Relaxed structures from a DFT study of these cases:
- HfCl4 adsorbed on a full inhibitor layer of (dimethylamino)dimethyl(3,3,3-trifluoropropyl)silane (bound by SiMe2(C2H4CF3)(NMe2) + H* → SiC5H10F3* + C2H7N; 2.1 per nm²) on amorphous SiO2 with 4.1 OH per nm²
- the reaction O-H* + HfCl4 → O-HfCl3* + HCl at a full inhibitor layer of (dimethylamino)dimethyl(3,3,3-trifluoropropyl)silane (bound by SiMe2(C2H4CF3)(NMe2) + H* → SiC5H10F3* + C2H7N; 2.1 per nm²) on amorphous SiO2 with 4.1 OH per nm²
- the reaction O-[C5H10F3Si]* + HfCl4 → O-HfCl3* + [C5H10F3Si]Cl at a full inhibitor layer of (dimethylamino)dimethyl(3,3,3-trifluoropropyl)silane (bound by SiMe2(C2H4CF3)(NMe2) + H* → SiC5H10F3* + C2H7N; 2.1 per nm²) on amorphous SiO2 with 4.1 OH per nm²
- HfCl4 adsorbed on a full inhibitor layer of (dimethylamino)dimethyl(3,3,3-trifluoropropyl)silane (bound by SiMe2(C2H4CF3)(NMe2) + H* → SiC5H10F3* + C2H7N; 2.1 per nm²), less one molecule per cell, on amorphous SiO2 with 4.1 OH per nm²
- the reaction O-H* + HfCl4 → O-HfCl3* + HCl at a full inhibitor layer of (dimethylamino)dimethyl(3,3,3-trifluoropropyl)silane (bound by SiMe2(C2H4CF3)(NMe2) + H* → SiC5H10F3* + C2H7N; 2.1 per nm²), less one molecule per cell, on amorphous SiO2 with 4.1 OH per nm²
- the reaction O-[C5H10F3Si]* + HfCl4 → O-HfCl3* + [C5H10F3Si]Cl at a full inhibitor layer of (dimethylamino)dimethyl(3,3,3-trifluoropropyl)silane (bound by SiMe2(C2H4CF3)(NMe2) + H* → SiC5H10F3* + C2H7N; 2.1 per nm²), less one molecule per cell, on amorphous SiO2 with 4.1 OH per nm²

They can include metastable forms and reference structures, such as a clean host or a free molecule. Learned potentials proposed many of the starting structures, and made any amorphous part.

A slab (C10Cl4F6H30HfO60Si31), relaxed in r2SCAN+rVV10 with the first 34 atoms held:
142
Lattice="12.0481 0 0 -0.1842 12.0409 0 0 0 27.5" pbc="T T F"
H 6.495 8.504 6
H 1.397 2.37 6.221
H 5.891 4.253 6.189
H 11.44 11.547 6.235
O 0.269 11.591 6.618
O 0.771 2.226 6.933
O 8.161 3.645 7.092
H 10.633 4.226 7.212
Si 6.606 3.958 7.436
Si 6.571 8.685 7.449
Si 0.771 0.764 7.654
O 7.192 10.182 7.743
H 2.94 4.14 7.884
Si 9.444 3.98 8.027
O 5.941 2.668 8.148
O 7.549 7.546 8.092
O 5.076 8.57 8.086
O 2.237 0.405 8.21
O 6.488 5.182 8.481
O 9.145 0.083 8.704
O 11.695 0.874 8.784
O 9.067 5.368 8.81
O 3.884 10.753 8.875
O 9.703 2.679 8.951
Si 7.654 6.183 8.968
Si 7.948 10.878 9
Si 3.326 0.06 9.347
Si 10.2 1.178 9.301
Si 4.285 9.267 9.312
O 8.806 9.659 9.647
O 2.968 8.441 9.835
O 6.863 11.426 10.101
O 5.329 9.28 10.562
O 2.308 11.819 10.685
Si 3.015 4.299 9.328
O 3.038 5.896 9.451
O 4.473 1.16 9.659
Si 5.364 2.512 9.664
O 4.375 3.737 9.991
O 1.791 3.629 10.156
O 7.31 6.46 10.52
Si 2.865 7.019 10.564
O 6.54 2.624 10.781
O 10.359 1.1 10.904
Si 9.179 9.474 11.22
O 1.418 6.791 11.262
O 10.663 10.013 11.481
O 11.727 3.285 11.572
O 4.137 7.031 11.583
Si 1.294 3.326 11.67
O 9.002 7.964 11.749
Si 7.09 11.499 11.708
O 9.046 3.164 11.768
Si 10.457 2.357 11.936
Si 4.977 8.395 11.917
O 7.961 0.864 12.029
Si 7.605 2.438 11.991
Si 7.665 7.067 11.967
Si 1.998 0.303 12.126
O 8.149 10.352 12.109
O 1.963 1.934 12.195
O 0.307 11.838 12.333
O 6.41 7.957 12.52
O 1.691 4.588 12.653
Si 1.172 6.136 12.725
O 5.847 11.352 12.734
Si 11.419 10.616 12.77
O 3.985 9.252 12.867
O 7.963 5.918 13.044
O 11.699 6.189 13.294
O 0.284 9.38 13.283
O 2.725 11.61 13.252
O 10.77 1.802 13.42
O 7.067 2.786 13.474
O 1.946 7.19 13.717
Si 3.379 10.297 13.94
O 10.36 11.223 13.858
Si 1.145 8.488 14.319
H 7.917 10.294 14.354
Si 5.941 11.338 14.395
Si 10.265 0.687 14.473
O 9.352 4.212 14.462
Si 8.59 5.646 14.507
O 8.715 0.999 14.753
Si 7.363 1.916 14.842
Si 11.28 6.539 14.848
O 9.687 6.806 14.877
O 2.27 9.519 14.887
O 7.116 10.343 14.886
O 4.541 10.744 14.943
O 6.2 0.797 14.953
F 3.007 1.975 14.976
F 4.558 3.494 14.97
H 5.482 8.01 15.018
H 10.109 4.117 15.052
H 2.193 4.441 15.145
H 4.561 6.498 15.112
O 0.068 7.854 15.351
O 7.433 5.609 15.626
C 3.556 2.963 15.713
C 5.09 7.252 15.7
O 11.661 5.278 15.77
O 11.081 0.766 15.872
H 7.299 3.807 15.984
O 7.344 2.852 16.143
C 2.552 4.019 16.086
H 1.773 10.712 16.259
H 0.907 2.662 16.41
H 4.371 7.749 16.357
H 3.107 4.803 16.608
Si 6.491 6.52 16.673
H 7.875 8.561 16.69
F 4.12 2.388 16.787
C 1.403 3.485 16.937
Cl 1.653 11.659 17.148
Si 0.142 4.817 17.289
H 5.324 4.5 17.433
C 7.561 7.828 17.436
H 10.154 3.43 17.644
H 1.76 6.677 17.556
Cl 10.826 9.737 17.645
Hf 11.038 0.026 17.658
H 1.787 3.072 17.875
C 5.852 5.309 17.947
H 8.46 7.409 17.894
C 0.929 6.27 18.137
Cl 8.836 0.467 18.201
C 10.668 4.236 18.177
H 7.016 8.372 18.213
H 7.631 4.1 18.294
H 9.967 5.073 18.257
H 0.215 7.082 18.294
H 5.105 5.835 18.553
C 6.916 4.701 18.859
H 1.318 5.973 19.114
H 10.876 3.879 19.187
Cl 0.081 1.177 19.383
F 5.636 2.769 19.351
H 7.473 5.469 19.402
C 6.328 3.784 19.898
F 7.288 3.242 20.674
F 5.478 4.438 20.724

A slab (C10Cl3F6H29HfO60Si31), relaxed in r2SCAN+rVV10 with the first 34 atoms held:
140
Lattice="12.0481 0 0 -0.1842 12.0409 0 0 0 27.5" pbc="T T F"
H 6.495 8.504 6
H 1.397 2.37 6.221
H 5.891 4.253 6.189
H 11.44 11.547 6.235
O 0.269 11.591 6.618
O 0.771 2.226 6.933
O 8.161 3.645 7.092
H 10.633 4.226 7.212
Si 6.606 3.958 7.436
Si 6.571 8.685 7.449
Si 0.771 0.764 7.654
O 7.192 10.182 7.743
H 2.94 4.14 7.884
Si 9.444 3.98 8.027
O 5.941 2.668 8.148
O 7.549 7.546 8.092
O 5.076 8.57 8.086
O 2.237 0.405 8.21
O 6.488 5.182 8.481
O 9.145 0.083 8.704
O 11.695 0.874 8.784
O 9.067 5.368 8.81
O 3.884 10.753 8.875
O 9.703 2.679 8.951
Si 7.654 6.183 8.968
Si 7.948 10.878 9
Si 3.326 0.06 9.347
Si 10.2 1.178 9.301
Si 4.285 9.267 9.312
O 8.806 9.659 9.647
O 2.968 8.441 9.835
O 6.863 11.426 10.101
O 5.329 9.28 10.562
O 2.308 11.819 10.685
Si 3.014 4.298 9.329
O 3.029 5.894 9.461
O 4.472 1.161 9.658
Si 5.362 2.512 9.663
O 4.377 3.739 9.991
O 1.794 3.615 10.153
O 7.309 6.46 10.519
Si 2.86 7.022 10.571
O 6.541 2.622 10.777
O 10.359 1.1 10.904
Si 9.179 9.474 11.22
O 1.412 6.796 11.269
O 10.661 10.013 11.486
O 11.729 3.285 11.569
O 4.133 7.036 11.589
Si 1.297 3.319 11.668
O 9 7.965 11.75
Si 7.091 11.502 11.707
O 9.046 3.167 11.764
Si 10.457 2.361 11.93
Si 4.973 8.402 11.922
O 7.967 0.866 12.029
Si 7.606 2.439 11.986
Si 7.662 7.068 11.966
Si 2.003 0.294 12.133
O 8.147 10.351 12.11
O 1.959 1.928 12.203
O 0.312 11.824 12.34
O 6.409 7.959 12.521
O 1.694 4.585 12.646
Si 1.168 6.132 12.729
O 5.846 11.36 12.728
Si 11.422 10.605 12.78
O 3.995 9.263 12.874
O 7.962 5.918 13.042
O 11.695 6.165 13.306
O 0.26 9.36 13.306
O 2.732 11.607 13.256
O 10.762 1.808 13.418
O 7.065 2.789 13.467
O 1.936 7.176 13.728
O 10.358 11.229 13.858
Si 3.368 10.29 13.963
Si 1.149 8.486 14.34
H 7.865 10.232 14.252
Si 5.934 11.34 14.388
Si 10.248 0.689 14.455
O 9.343 4.205 14.465
Si 8.588 5.643 14.503
O 8.704 1.004 14.759
Si 7.35 1.921 14.835
F 4.577 3.464 14.891
Si 11.279 6.529 14.857
O 9.685 6.8 14.88
O 2.278 9.498 14.885
O 7.135 10.365 14.867
O 4.547 10.742 14.948
O 6.192 0.799 14.952
F 3.053 1.921 15.016
H 10.114 4.118 15.039
H 5.445 7.997 15.005
H 2.203 4.386 15.059
H 4.562 6.463 15.068
O 0.071 7.833 15.369
O 7.426 5.605 15.62
C 3.598 2.959 15.681
C 5.063 7.223 15.674
O 11.635 5.264 15.791
O 11.037 0.782 15.88
H 7.298 3.811 15.98
C 2.583 4.018 16.014
O 7.334 2.854 16.139
H 4.321 7.696 16.323
H 0.967 2.65 16.413
H 3.129 4.837 16.49
H 7.827 8.576 16.642
Si 6.472 6.518 16.651
F 4.192 2.456 16.777
C 1.461 3.495 16.905
Si 0.181 4.799 17.279
C 7.527 7.848 17.398
H 5.336 4.493 17.457
Cl 10.651 9.818 17.47
H 10.214 3.393 17.615
H 1.761 6.69 17.555
Hf 10.848 0.079 17.654
H 1.874 3.11 17.841
C 5.863 5.315 17.95
H 8.435 7.444 17.853
C 0.939 6.263 18.134
C 10.778 4.115 18.215
H 6.978 8.392 18.172
H 7.67 4.141 18.267
H 0.209 7.06 18.293
Cl 8.83 0.778 18.521
H 10.084 4.917 18.481
H 5.123 5.839 18.566
C 6.957 4.734 18.844
Cl 0.569 0.75 18.992
H 11.074 3.619 19.142
H 1.334 5.969 19.111
F 5.739 2.774 19.383
H 7.512 5.516 19.369
C 6.412 3.814 19.904
F 7.402 3.305 20.668
F 5.562 4.453 20.74

A slab (C10F6H30O60Si31), relaxed in r2SCAN+rVV10 with the first 34 atoms held:
137
Lattice="12.0481 0 0 -0.1842 12.0409 0 0 0 27.5" pbc="T T F"
H 6.495 8.504 6
H 1.397 2.37 6.221
H 5.891 4.253 6.189
H 11.44 11.547 6.235
O 0.269 11.591 6.618
O 0.771 2.226 6.933
O 8.161 3.645 7.092
H 10.633 4.226 7.212
Si 6.606 3.958 7.436
Si 6.571 8.685 7.449
Si 0.771 0.764 7.654
O 7.192 10.182 7.743
H 2.94 4.14 7.884
Si 9.444 3.98 8.027
O 5.941 2.668 8.148
O 7.549 7.546 8.092
O 5.076 8.57 8.086
O 2.237 0.405 8.21
O 6.488 5.182 8.481
O 9.145 0.083 8.704
O 11.695 0.874 8.784
O 9.067 5.368 8.81
O 3.884 10.753 8.875
O 9.703 2.679 8.951
Si 7.654 6.183 8.968
Si 7.948 10.878 9
Si 3.326 0.06 9.347
Si 10.2 1.178 9.301
Si 4.285 9.267 9.312
O 8.806 9.659 9.647
O 2.968 8.441 9.835
O 6.863 11.426 10.101
O 5.329 9.28 10.562
O 2.308 11.819 10.685
Si 3.02 4.297 9.329
O 3.028 5.893 9.463
O 4.47 1.163 9.658
Si 5.364 2.512 9.664
O 4.385 3.744 9.991
O 1.807 3.603 10.151
O 7.304 6.459 10.517
Si 2.857 7.022 10.572
O 6.538 2.614 10.786
O 10.349 1.1 10.901
Si 9.168 9.471 11.225
O 1.413 6.786 11.276
O 11.728 3.292 11.539
O 10.642 10.016 11.514
O 4.131 7.039 11.589
Si 1.295 3.316 11.662
O 8.992 7.961 11.749
Si 7.085 11.506 11.707
O 9.041 3.175 11.761
Si 10.455 2.371 11.913
Si 4.974 8.403 11.924
Si 7.607 2.441 11.993
Si 7.66 7.056 11.969
Si 1.988 0.285 12.128
O 7.962 0.865 12.055
O 8.13 10.346 12.112
O 1.94 1.919 12.21
O 0.299 11.815 12.334
O 6.404 7.946 12.527
O 1.701 4.57 12.646
Si 1.173 6.116 12.737
O 5.827 11.367 12.712
Si 11.405 10.609 12.804
O 4.006 9.258 12.891
O 7.961 5.9 13.033
O 11.704 6.131 13.317
O 0.237 9.361 13.339
O 2.706 11.591 13.253
O 10.764 1.826 13.393
O 7.069 2.8 13.477
H 5.026 5.454 13.676
O 1.933 7.174 13.729
O 10.374 11.259 13.897
Si 3.356 10.286 13.969
H 7.847 10.208 14.248
Si 1.134 8.471 14.354
Si 5.925 11.347 14.37
Si 10.295 0.734 14.487
Si 8.509 5.687 14.548
O 9.183 4.204 14.588
H 4.866 4.036 14.713
C 4.742 5.12 14.678
O 8.763 1.085 14.826
Si 7.376 1.933 14.835
H 3.68 5.354 14.789
O 6.22 0.804 14.935
F 3.319 1.978 14.857
Si 11.268 6.488 14.863
O 9.685 6.784 14.872
O 2.271 9.485 14.89
O 7.124 10.385 14.858
O 4.526 10.788 14.942
H 5.572 8.288 15.113
H 0.968 2.989 15.234
H 9.931 4.106 15.188
O 0.067 7.795 15.382
O 7.348 5.906 15.615
H 2.227 4.082 15.766
O 11.61 5.215 15.794
H 12.018 0.595 15.936
O 11.123 0.937 15.864
C 2.672 2.058 16.03
C 1.675 3.182 16.046
Si 5.741 6.003 15.973
C 5.272 7.794 16.038
O 7.232 2.874 16.145
F 2.073 0.845 16.225
H 4.194 7.934 16.154
H 6.743 2.455 16.858
H 5.772 8.326 16.85
F 3.608 2.179 16.991
C 0.957 3.34 17.385
H 9.779 3.259 17.411
Si 11.759 4.754 17.393
H 0.42 2.417 17.623
H 5.677 4.173 17.62
H 3.348 5.156 17.682
C 5.525 5.251 17.678
H 9.323 4.91 17.844
C 10.099 4.148 17.961
H 1.229 6.617 17.998
H 1.686 3.488 18.188
C 4.164 5.536 18.305
H 6.317 5.648 18.322
H 11.594 7.032 18.306
C 0.28 6.225 18.369
H 3.996 6.607 18.445
H 10.138 3.876 19.02
H 0.414 5.97 19.422
F 4.129 3.549 19.599
C 4.002 4.891 19.655
F 2.782 5.141 20.184
F 4.911 5.336 20.544

A slab (C10Cl4F6H30HfO60Si31), relaxed in r2SCAN+rVV10 with the first 34 atoms held:
142
Lattice="12.0481 0 0 -0.1842 12.0409 0 0 0 27.5" pbc="T T F"
H 6.495 8.504 6
H 1.397 2.37 6.221
H 5.891 4.253 6.189
H 11.44 11.547 6.235
O 0.269 11.591 6.618
O 0.771 2.226 6.933
O 8.161 3.645 7.092
H 10.633 4.226 7.212
Si 6.606 3.958 7.436
Si 6.571 8.685 7.449
Si 0.771 0.764 7.654
O 7.192 10.182 7.743
H 2.94 4.14 7.884
Si 9.444 3.98 8.027
O 5.941 2.668 8.148
O 7.549 7.546 8.092
O 5.076 8.57 8.086
O 2.237 0.405 8.21
O 6.488 5.182 8.481
O 9.145 0.083 8.704
O 11.695 0.874 8.784
O 9.067 5.368 8.81
O 3.884 10.753 8.875
O 9.703 2.679 8.951
Si 7.654 6.183 8.968
Si 7.948 10.878 9
Si 3.326 0.06 9.347
Si 10.2 1.178 9.301
Si 4.285 9.267 9.312
O 8.806 9.659 9.647
O 2.968 8.441 9.835
O 6.863 11.426 10.101
O 5.329 9.28 10.562
O 2.308 11.819 10.685
Si 3.023 4.288 9.326
O 3.037 5.886 9.441
O 4.476 1.16 9.661
Si 5.368 2.511 9.668
O 4.39 3.743 9.994
O 1.813 3.569 10.132
O 7.328 6.414 10.546
Si 2.852 7.01 10.554
O 6.542 2.615 10.799
O 10.349 1.103 10.906
O 1.402 6.745 11.235
Si 9.194 9.456 11.213
O 10.683 9.966 11.481
O 11.751 3.284 11.562
O 4.13 7.026 11.57
Si 1.324 3.299 11.657
O 8.991 7.953 11.729
Si 7.101 11.491 11.699
O 9.054 3.181 11.762
Si 10.471 2.372 11.922
Si 4.951 8.401 11.909
Si 7.62 2.448 11.999
Si 7.645 7.078 11.988
Si 1.992 0.265 12.138
O 7.94 0.862 12.078
O 8.156 10.34 12.106
O 1.936 1.894 12.211
O 0.323 11.752 12.361
O 6.396 8.006 12.494
O 1.793 4.554 12.604
Si 1.219 6.086 12.714
O 5.84 11.289 12.692
Si 11.393 10.562 12.807
O 3.967 9.248 12.864
O 7.91 6.086 13.225
O 2.74 11.6 13.259
O 10.72 1.847 13.42
O 11.795 6.009 13.366
O 0.152 9.309 13.434
O 7.143 2.82 13.507
O 1.976 7.207 13.634
O 10.275 11.254 13.768
H 7.653 9.983 14.014
Si 3.334 10.263 13.959
Si 5.888 11.31 14.336
H 4.071 6.607 14.402
Si 1.146 8.424 14.367
Si 10.283 0.686 14.456
H 5.674 5.895 14.611
F 3.539 2.415 14.695
O 9.867 7.004 14.748
Si 7.363 1.868 14.818
H 4.238 4.906 14.841
Si 8.345 6.466 14.77
O 7.146 10.323 14.774
O 6.196 0.766 14.85
O 8.752 1.036 14.865
Si 11.334 6.402 14.901
O 2.262 9.472 14.882
O 4.531 10.716 14.929
C 4.655 5.906 14.997
H 1.002 2.782 15.118
O 0.247 7.627 15.447
O 7.493 7.691 15.382
H 1.945 4.192 15.572
O 11.272 0.807 15.729
O 8.355 5.165 15.691
H 7.742 4.416 15.754
O 11.459 5.126 15.844
C 2.911 2.363 15.892
C 1.654 3.188 15.895
O 7.16 2.859 16.082
F 2.691 1.067 16.166
H 11.209 0.09 16.37
Cl 9.853 9.839 16.532
Hf 7.607 9.134 16.727
H 9.803 2.657 16.802
F 3.81 2.811 16.809
Si 4.575 6.326 16.796
H 2.137 6.729 16.854
H 7.282 2.523 16.977
Cl 4.972 8.417 17.032
C 0.946 3.203 17.248
H 5.72 4.333 17.301
Si 11.503 4.369 17.324
H 0.586 2.195 17.465
H 6.811 5.682 17.55
C 2.869 6.244 17.503
C 9.989 3.346 17.625
H 2.569 5.206 17.64
Cl 6.662 11.153 17.629
H 9.117 3.98 17.776
C 5.802 5.322 17.764
H 1.654 3.448 18.045
H 10.142 2.751 18.531
H 0.358 6.393 18.474
H 2.825 6.736 18.476
C 11.611 5.668 18.645
H 10.664 6.213 18.691
Cl 8.014 7.884 18.675
F 6.62 3.047 19.231
C 5.593 5.189 19.267
H 4.606 4.786 19.505
H 11.77 5.213 19.626
F 7.857 4.733 19.804
H 5.703 6.146 19.783
C 6.603 4.248 19.873
F 6.346 3.991 21.164

A slab (C5Cl3F3H20HfO60Si30), relaxed in r2SCAN+rVV10 with the first 34 atoms held:
122
Lattice="12.0481 0 0 -0.1842 12.0409 0 0 0 27.5" pbc="T T F"
H 6.495 8.504 6
H 1.397 2.37 6.221
H 5.891 4.253 6.189
H 11.44 11.547 6.235
O 0.269 11.591 6.618
O 0.771 2.226 6.933
O 8.161 3.645 7.092
H 10.633 4.226 7.212
Si 6.606 3.958 7.436
Si 6.571 8.685 7.449
Si 0.771 0.764 7.654
O 7.192 10.182 7.743
H 2.94 4.14 7.884
Si 9.444 3.98 8.027
O 5.941 2.668 8.148
O 7.549 7.546 8.092
O 5.076 8.57 8.086
O 2.237 0.405 8.21
O 6.488 5.182 8.481
O 9.145 0.083 8.704
O 11.695 0.874 8.784
O 9.067 5.368 8.81
O 3.884 10.753 8.875
O 9.703 2.679 8.951
Si 7.654 6.183 8.968
Si 7.948 10.878 9
Si 3.326 0.06 9.347
Si 10.2 1.178 9.301
Si 4.285 9.267 9.312
O 8.806 9.659 9.647
O 2.968 8.441 9.835
O 6.863 11.426 10.101
O 5.329 9.28 10.562
O 2.308 11.819 10.685
Si 3.022 4.292 9.325
O 3.033 5.889 9.44
O 4.475 1.16 9.659
Si 5.367 2.511 9.669
O 4.389 3.743 9.992
O 1.81 3.584 10.137
O 7.319 6.428 10.533
Si 2.854 7.012 10.555
O 6.532 2.604 10.81
O 10.336 1.099 10.905
O 1.402 6.77 11.233
Si 9.195 9.458 11.214
O 11.732 3.274 11.535
O 10.673 9.999 11.485
O 4.135 7.018 11.565
Si 1.302 3.308 11.654
O 8.994 7.953 11.731
Si 7.105 11.483 11.701
O 9.035 3.174 11.783
Si 10.455 2.369 11.92
Si 4.954 8.392 11.906
Si 7.605 2.431 12.014
Si 7.647 7.072 11.975
Si 1.997 0.282 12.137
O 7.947 0.85 12.077
O 8.161 10.337 12.114
O 1.949 1.916 12.214
O 0.316 11.795 12.355
O 6.399 7.993 12.494
O 1.715 4.574 12.613
Si 1.173 6.118 12.706
O 5.862 11.279 12.719
O 3.955 9.245 12.84
Si 11.396 10.598 12.803
O 7.921 6.013 13.151
O 11.715 6.117 13.295
O 2.743 11.604 13.254
O 10.726 1.856 13.416
O 0.181 9.345 13.387
O 7.108 2.761 13.524
O 1.945 7.192 13.665
O 10.296 11.274 13.806
Si 3.329 10.254 13.942
H 7.81 10.127 14.108
Si 1.129 8.444 14.355
Si 5.906 11.252 14.36
Si 10.3 0.721 14.48
Si 8.288 6.293 14.724
F 4.261 3.232 14.758
O 9.767 6.967 14.802
O 7.157 10.256 14.821
O 6.228 0.69 14.935
O 8.769 1.069 14.891
Si 7.351 1.847 14.86
Si 11.286 6.456 14.854
O 2.254 9.479 14.873
O 4.536 10.666 14.921
H 1.817 3.907 14.983
O 7.312 7.442 15.332
O 0.146 7.714 15.406
F 3.024 1.615 15.495
O 8.404 4.945 15.557
O 11.289 0.872 15.749
O 11.546 5.161 15.744
C 3.439 2.861 15.765
H 7.721 4.317 15.846
C 2.307 3.83 15.956
O 7.13 2.768 16.18
H 2.76 4.803 16.168
H 11.208 0.201 16.432
H 6.262 2.689 16.593
Hf 7.643 8.813 16.659
Cl 9.674 10.024 16.691
H 0.886 2.428 16.755
F 4.235 2.77 16.877
C 1.308 3.399 17.027
H 10.101 2.967 17.285
Si 11.932 4.606 17.264
Cl 5.804 9.837 17.656
H 1.274 6.571 17.886
H 1.815 3.271 17.99
C 10.46 3.735 17.973
H 9.643 4.437 18.151
C 0.405 6.058 18.303
H 11.644 6.79 18.379
Cl 8.234 7.338 18.375
H 10.71 3.253 18.921
H 0.657 5.737 19.316
